Simulation summary

* Pd3B2 (No. 167): PET-OMAD-S (machine-learned potential) energy of formation -0.20 eV per atom
* PtK2Sb2 (No. 63): SCAN+rVV10 (remark: doubtful: it includes the strain energy of another functional's geometry) energy of formation -0.54 eV per atom
* Hf3Ti3GeSi2 (P-62m): r2SCAN energy of formation -0.77 eV per atom
* VNbTi2O8 (No. 44): MS-B86bl (remark: doubtful: it includes the strain energy of another functional's geometry) energy of formation -2.69 eV per atom
* Rh2SrBa3H10 (No. 25): r2SCAN energy of formation -0.64 eV per atom
* Cr23C6 (No. 225): mBEEF energy of formation 0.19 eV per atom [measured: formation enthalpy = -328.44 kJ/mol (298 K)]
* Zn3RhLa3Ge2 (No. 189): PET-MAD-S 1.6 (machine-learned potential) energy of formation -0.75 eV per atom
* Pd2PtFe3 (No. 47): PBEsol energy of formation -0.09 eV per atom